Compound; Case; Functional; Remark; Energy cost of removing a neutral hydrogen atom with all atomic positions fixed [eV]
p(2×2)-reconstructed Si(100) slab (initially adsorbate-free, tilted dimers) with HF added at an areal density of 0.8 nm⁻²; recoil ejection of H from the surface, kick along the outward normal to the H atom, which has 1 H-Si bond to the surface and lies 0.07 Å below the highest atom, 1.18 nm² cell at 0 K; PBEsol on r²SCAN geometries; the same calculation in r2SCAN missed its lab check on differences between elements' cohesive energies; 3.45